formula, system, method, remark, result
the gas-phase dissociation P(CF3) → P + CF3, -, ωB97M-V//ωB97X-D3(BJ), not checked against measurements, bond dissociation energy D_0 2.72 eV
a-HfO₂, "one He atom, most favorable site in one cell, center to nearest glass atom 2.13 Å before insertion, shortest contact after insertion 2.24 Å for He–O", r²SCAN+rVV10, not checked against measurements; a learned potential made the glass, "gas insertion energy E_ins (w.r.t. the free gas, negative for binding) 0.59 eV; ΔZPE of dissolution 0.08 eV"
isolated neutral Zn–Ba atom pair, energetically lowest electronic state obtained, scalar-relativistic r²SCAN, -, highest occupied one-electron energy level at an internuclear separation of 1.3 Å -3.46 eV; highest occupied one-electron energy level at an internuclear separation of 1.4 Å -3.42 eV; highest occupied one-electron energy level at an internuclear separation of 1.5 Å -3.34 eV; highest occupied one-electron energy level at an internuclear separation of 1.6 Å -3.24 eV; highest occupied one-electron energy level at an internuclear separation of 1.8 Å -3.00 eV; highest occupied one-electron energy level at an internuclear separation of 2 Å -2.74 eV
amorphous InGaZnO₄, "O atom (neighbours Ga at 1.85 Å (which has 4 O), Ga at 1.92 Å (5 O), Zn at 1.93 Å (4 O)), defect-free, melt-quenched sample 4, broadened by 1 eV, energy scale aligned to the experimental peak of ZnO", r²SCAN with a full core hole, not checked against measurements; a learned potential made the glass, peak absorption cross section at the oxygen K edge (1st peak out of 2) 1.19 Mb; O K-edge absorption cross section at the 2nd of 2 peaks 0.71 Mb
gaseous CuCl(py), name: chloro(pyridine)copper, ωB97M-V//ωB97X-D3(BJ), -, energy of the relaxed cation relative to the cation at the neutral geometry -0.10 eV; energy of the optimised anion relative to the vertically formed anion -0.17 eV
"wurtzite AlN doped with Hf (18.8% of cation sites), charge-compensated by cation vacancies (6.25% of cation sites)", "cell and ions relaxed to zero stress, single Al₃₆Hf₉N₄₈ SQS cell", DFT (LDA), not checked against measurements, unit-cell parameter a 3.203 Å; c 4.892 Å
gas-phase dissociation Ru(EtCp)Et(CO)⁻ (rearranged) → Ru(EtCp)(CO)⁻ + C2H5, -, ωB97M-V//ωB97X-D3(BJ), not checked against measurements, dissociation energy D_0 2.55 eV
Sn replacing one Ni atom in the topmost atomic layer of the Ni-terminated (100) surface of δ-Ni₂Si, axes chosen so that b < a < c, RPBE on rescaled rev-vdW-DF2 geometries, the same calculation in rev-vdW-DF2 missed its lab check on pure metals, "impurity segregation energy, E(this site) − E(same site type 4.4 Å deep) -3.46 eV"